Simulation summary

Compound, System, Theory, Remark, Stable charge with the Fermi level at the VBM of amorphous In2O3 [e], Stable charge with the Fermi level at the CBM of amorphous In2O3 [e]
near-interface In_Hf in an a-HfO2/a-In2O3 stack, "1.3 Å into the amorphous HfO2 from interface 1, at a site bonded to 6 O", TASK, one site in one model; shallow levels aren't counted, 1, -1